Calculated properties

## Ca₄SnP (No. 123), Va(P)⁰ center, 24-atom cell, from the pure elements
PBEsol results
formation energy: 3.9 eV

## MoIr₆Rh (No. 187), Va(Ir)⁰ center (site 2 of 2), 24-atom cell, from the pure elements
PBEsol results
formation energy: 2.1 eV

## Ta₂FeIr₂NiZn₂ (No. 115), Va(Ni)⁰ center, 32-atom cell, from the pure elements
BEEF-vdW results
remark: doubtful: it includes the strain energy of another functional's geometry
formation energy: 1.6 eV

## La₄Pt (No. 87), Hᵢ⁰ center, 25-atom cell, from the pure elements
r2SCAN results
formation energy: -0.8 eV

## Zr3Ru2Si4 (C2/m), neutral Si vacancy (9-fold site), 27-atom cell, from the pure elements
r²SCAN+rVV10 results
formation energy: 3.4 eV

## HgZn₂SSe₂ (No. 119), Se(S)⁰ center, 30-atom cell, from the pure elements
vdW-DF3-opt1 results
remark: doubtful: it includes the strain energy of another functional's geometry
formation energy: 0.4 eV

## Ca₃Ir₂Si₄ (No. 12), Irᵢ⁰ center, 27-atom cell, from the pure elements
r2SCAN results
formation energy: 0.9 eV

## TiNi₂CuAl₂ (No. 38), Bᵢ⁰ center, 24-atom cell, from the pure elements
r2SCAN results
formation energy: 1.5 eV

## Ti₃Ir (No. 225), Bᵢ⁰ center, 32-atom cell, Ir-rich
mBEEF results
remark: doubtful: it includes the strain energy of another functional's geometry
formation energy: 0.4 eV

## Ba₂SrInO (No. 123), Va(In)⁰ center, 40-atom cell, from the pure elements
HSE06 results
remark: doubtful: it includes the strain energy of another functional's geometry
formation energy: 1.6 eV

## SrRh₆SbAs₃ (No. 187), Va(Rh)⁰ center (11-fold site), 33-atom cell, from the pure elements
MACE-MPA-0 (machine-learned potential) results
formation energy: 1.1 eV

## W₃MoS₅Te₃ (No. 6), Va(Te)⁰ center (site 2 of 3), 24-atom cell, from the pure elements
HSE06 results
remark: doubtful: it includes the strain energy of another functional's geometry
formation energy: 2.2 eV

## In₅GaP₃As₃ (No. 25), Gaᵢ⁰ center, 24-atom cell, from the pure elements
r²SCAN+D3(BJ)-ATM+SOC results
remark: doubtful: it includes the strain energy of another functional's geometry
formation energy: 2.6 eV

## V₁₅Co (No. 65), Va(V)⁰ center (site 4 of 7), 32-atom cell, Co-rich
PBEsol results
formation energy: 2.9 eV

## MgZn4Se4Te (Cm), neutral Se vacancy (site 4 of 4), 30-atom cell, from the pure elements
r2SCAN results
formation energy: 4.0 eV

## Sc₃Ni₄P₄ (No. 12), Ni(Sc)⁰ center (6-fold site), 33-atom cell, from the pure elements
PBEsol results
formation energy: 3.6 eV

## Ga₅AlAs₂Sb₄ (No. 8), Va(As)⁰ center (next to 4 Ga), 36-atom cell, from the pure elements
SevenNet-l3i5 (machine-learned potential) results
remark: doubtful: a label or description may not fit the structure that was computed
formation energy: 2.0 eV

## ordered Ga₀.₇₅Al₀.₂₅Se (No. 186), Va(Se)⁰ center (site 2 of 4), 48-atom cell, from the pure elements
r²SCAN+D3(BJ) results
formation energy: 3.8 eV

## Zr₂Ti₃NbN₆ (No. 156), Nb(Zr)⁰ center (site 2 of 2), 48-atom cell, from the pure elements
MS0 results
remark: doubtful: it includes the strain energy of another functional's geometry
formation energy: 1.3 eV

## Ir₃Co (No. 47), Va(Ir)⁰ center (next to 4 Co and 8 Ir), 32-atom cell, Ir-rich
r2SCAN results
formation energy: 2.0 eV

## La₅Pt₂Sn (No. 69), La(Pt)⁰ center (site 1 of 2), 32-atom cell, from the pure elements
PBEsol results
formation energy: 3.0 eV

## TiNbAlN (No. 187), Nb(Al)⁰ center (next to 6 Al and 6 Nb), 32-atom cell, from the pure elements
PBEsol results
formation energy: 1.1 eV

## TaIr₇ (No. 225), Va(Ta)⁰ center, 32-atom cell, Ir-rich
HSE06 results
remark: doubtful: it includes the strain energy of another functional's geometry
formation energy: 1.0 eV

## ScZn2 (P6/mmm), neutral Zn vacancy, 36-atom cell, Sc-rich
PBEsol results
formation energy: 1.2 eV